frankdicksonite (BaF2), initial space group C2/m by BLYP => energy difference ΔE with respect to the fluorite structure -0.03 meV atom⁻¹
Ge2As2O (space group No. 36) by PBEsol => mean atomic volume 21 Å3/atom
HfZr3Zn2 (space group No. 99), fixed HfZr3Au2 cell by BEEF-vdW => density of states N(E) averaged over approximately E_F ± 0.2 eV 1.020 states/eV per atom
TiPt2S2Se4 (space group No. 8) by r2SCAN+SOC (remark: doubtful: it includes the strain energy of another functional's geometry) => formation energy from the elements -0.7 eV per atom